Calculated properties

Task: estimate the OFR2 result for Cs2CaTeS in Ima2 (remark: doubtful: the cell and its end members may not have kept one structure).
Answer: energy of mixing from Cs2CaTe2 and Cs2CaS2 in the Ibam structure 9.101 meV/atom